Calculated properties

1. Rh3As2Se4 (Pbca): r2SCAN meta-GGA net magnetization 0.0 μ_B/atom
2. BaCeO3 (Imma): r2SCAN meta-GGA net magnetization 0.0 μ_B/atom
3. pyrite-type ZnO2: r2SCAN meta-GGA net magnetization 0.0 μ_B/atom
4. Fe3Ge2O8 (Cmce): HSE06 hybrid DFT net magnetization 0.0 μ_B/atom
5. TiBeSi (P63/mmc): r2SCAN meta-GGA net magnetization 0.0 μ_B/atom
6. Li2RhBi (F-43m): r2SCAN+rVV10 net magnetization 0.0 μ_B/atom
7. Au5Cu3Pt6PdRu6 (Cm): r2SCAN meta-GGA net magnetization 0.0 μ_B/atom
8. K6Si2H5S4F (P1): HSE06 hybrid DFT net magnetization 0.0 μ_B/atom